Task: estimate the r²SCAN+rVV10 result for the (01-11) surface of Nd6Ge3S14 [P3].
Answer: surface energy γ 0.76 J/m²

Task: estimate the r²SCAN result for the (100) surface of TaNbTc2 [Fm-3m].
Answer: surface energy γ 3.23 J/m²

Q: What does r²SCAN+rVV10 give for the (223) triclinic Ti$_{4}$GeSi$_{7}$ surface [P-1, triclinic]?
A: The surface energy γ is 1.79 J/m².

Task: estimate the r²SCAN result for the (212) tetragonal Pt$_{2}$CuIn surface [P4/mmm, tetragonal].
Answer: surface energy γ 1.47 J/m²

Q: What does r²SCAN+rVV10 give for the (121) tetragonal InAsS$_{4}$ surface [I-4, tetragonal]?
A: The surface energy γ is 0.37 J/m².

Task: estimate the r²SCAN+U result for the (01-1) triclinic Y$_{16}$CrMo$_{15}$O$_{48}$ surface [P-1, triclinic].
Answer: surface energy γ 1.68 J/m²

Task: estimate the r²SCAN result for the (111) cubic Nd$_{3}$Ni$_{6}$Ga$_{2}$ surface [Im-3m, cubic] (without spin polarization).
Answer: surface energy γ 1.40 J/m²

Q: What does r²SCAN+rVV10 give for the (210) cubic PbUF$_{6}$ surface [Fm-3m, cubic]?
A: The surface energy γ is 0.09 J/m².

Q: What does r²SCAN give for the (001) orthorhombic CaY$_{2}$O$_{4}$ surface [Pnma, orthorhombic]?
A: The surface energy γ is 0.92 J/m².

Task: estimate the r²SCAN result for the (100) orthorhombic Fe$_{5}$Sn surface [Cmmm, orthorhombic].
Answer: surface energy γ 1.60 J/m²

Q: What does r²SCAN give for the (121) orthorhombic Ca$_{3}$Cu$_{3}$Ga$_{8}$ surface [Immm, orthorhombic]?
A: The surface energy γ is 1.04 J/m².

Task: estimate the r²SCAN+U+rVV10 result for the (11-1) surface of Ca2TiWO6 [P21/c].
Answer: surface energy γ 1.56 J/m²

Task: estimate the r²SCAN result for the (001) tetragonal LuAgSb$_{2}$ surface [P4/nmm, tetragonal].
Answer: surface energy γ 0.62 J/m²

Task: estimate the r²SCAN result for the (1-10) triclinic Ag$_{16}$In$_{8}$B$_{8}$OS$_{31}$ surface [P1, triclinic].
Answer: surface energy γ 0.35 J/m²

Task: estimate the r²SCAN result for the (010) orthorhombic NaCu$_{2}$NbS$_{4}$ surface [Ama2, orthorhombic].
Answer: surface energy γ 0.12 J/m²

Task: estimate the r²SCAN+rVV10 result for the (0001) trigonal In$_{2}$VTe$_{4}$ surface [P-3m1, trigonal].
Answer: surface energy γ 0.13 J/m²

Task: estimate the r²SCAN+rVV10 result for the (001) surface of Rb2Ba6Sb5HO [I4/mcm].
Answer: surface energy γ 0.47 J/m²

Task: estimate the r²SCAN+rVV10 result for the (21-31) surface of Na6MnTe4 [P63mc].
Answer: surface energy γ 0.41 J/m²

Task: estimate the r²SCAN result for the (10-12) ω-Zr surface [P6/mmm, hexagonal].
Answer: surface energy γ 1.94 J/m²
Experiment gives Zr (α (hcp), P63/mmc) a mean surface energy of 1.9 J/m².

Q: What does r²SCAN+rVV10 give for a (001)-oriented LiPbInO4 surface [P4_322, #95]?
A: The surface energy γ is 1.01 J/m².

Q: What does r²SCAN give for the (100) surface of MnO2 [Fd-3m]?
A: The surface energy γ is 1.17 J/m².

Q: What does r²SCAN give for the (221) tetragonal Zr$_{2}$NbSi$_{2}$ surface [P4/mbm, tetragonal]?
A: The surface energy γ is 2.29 J/m².

Task: estimate the r²SCAN result for the (100) TiN surface.
Answer: surface energy γ 1.52 J/m²

Task: estimate the r²SCAN result for the (100) orthorhombic Y$_{5}$Si$_{3}$N$_{9}$ surface [Cmce, orthorhombic] (remark: may be polar).
Answer: surface energy γ 1.63 J/m²